According to PET-OMAD-S (machine-learned potential), LiHfPtAl (F-43m) has a bulk modulus of 142 GPa.

According to vdW-DF2, AlGaTe2 (P-6m2) has a bulk modulus of 20 GPa.

According to DFT (LDA), Cd3SnSe2Te2 (Fmm2) has a bulk modulus of 54 GPa.

According to MACE-MPA-0 (machine-learned potential), WVAl (P3m1) has a bulk modulus of 218 GPa.

According to DFT (PBEsol), Ir3AlTa (Cmcm) has a bulk modulus of 281 GPa.

At the PET-MAD-S 1.6 (machine-learned potential) level, Al2S2Se (I41md) shows a bulk modulus of 32 GPa.

According to PET-OMat-S (machine-learned potential), B2CTe (I-42d) has a bulk modulus of 163 GPa.

According to rVV10, ScHBrI (R3m) has a bulk modulus of 33 GPa.

According to PET-OMAD-S (machine-learned potential), Hg2Cd2SeTe3 (R3m) has a bulk modulus of 42 GPa.

According to PET-OMAD-S (machine-learned potential), AgPd (P-6m2) has a bulk modulus of 151 GPa.

At the PET-MAD-S 1.6 (machine-learned potential) level, Zn3Cu2 (R-3m) shows a bulk modulus of 110 GPa.

According to SevenNet-l3i5 (machine-learned potential), PtIrPr (Imma) has a bulk modulus of 163 GPa.

According to PET-OMat-S (machine-learned potential), In3Sc2AlN6 (P3m1) has a bulk modulus of 180 GPa.

At the hybrid DFT (HSE06) level, Y2CuIn (Fm-3m) shows a bulk modulus of 65 GPa.

According to PET-OMAD-S (machine-learned potential), K3Cu3As2 (R-3m) has a bulk modulus of 27 GPa.

At the HSE06+D3(BJ) level, LuH2Br (R-3m) shows a bulk modulus of 47 GPa.